First-principles data

| Formula | Space group | Case | Method | Remark | Directionally averaged hole effective mass (harmonic mean) [m0] |
|---|---|---|---|---|---|
| WMoO6 | #160 | -1% isotropic strain within the (0001) plane | mTASK | doubtful | 1.611 |
| C4H5BrN2O | #2 | -3% isotropic strain within the (001) plane | TASK | - | 3.154 |
| In4SnSe4 | #205 | - | BEEF-vdW | - | 0.309 |
| NaGaCl3Br | Cm | -1.2% uniaxial strain along [010] | PBEsol | doubtful | 1.935 |